- VSnSe4 (space group P2/m), sheet, 1 layer: LDA work function φ 5.59 eV
- (0 1 0)-oriented HfMoAs4 surface (space group Cm, monoclinic), d_slab = 8.4 Å: RPBE work function φ 4.32 eV
- Hf2CN (space group P4/mmm), (110) surface, 6.8 Å film: PBEsol work function φ 2.95 eV
- ordered Hf0.5Zr0.5O2, (001) thin film, ~7 Å thick ({100} of the parent tetragonal lattice), outermost O replaced by S: PBE work function φ 4.27 eV
- CoTi (space group Pm-3m), (110) surface, 12.5 Å film: RPBE (remark: doubtful) work function φ 3.60 eV
- (0 1 0)-oriented NiSi surface (space group Pmmn, orthorhombic), d_slab = 9.8 Å: AM05 work function φ 4.67 eV; vs measured: NiSi (Pnma): work function = 4.82 eV
- (0 0 1)-oriented orthorhombic SrRuO3 surface, d_slab = 11.2 Å: PBE work function φ 4.32 eV; vs measured: SrRuO3 (Pnma): work function = 4.95 eV
- (0001)-oriented Rh3Al surface (space group P63/mmc, hexagonal), d_slab = 6.5 Å: r2SCAN work function φ 4.81 eV